Computed values

Within PBEsol, a neutral vacancy on the aluminum sublattice (V_{Al}) (next to 8 Al and 4 Ti) in Al5TaTi2 [P4/mmm] (cell size N_atoms = 32) is found to have an average outward displacement of the defect's nearest neighbors of -0.017 Å and a maximum atomic displacement in the host lattice of 0.046 Å.